Q: What does rVV10 give for PtSSe (C2/m)?
A: The average volume per atom is 22.1 Å^3/atom.

Q: What does PET-OMAD-S (machine-learned potential) give for In2Al2PBi3 (P-4m2)?
A: The E_f is 0.05 eV/atom.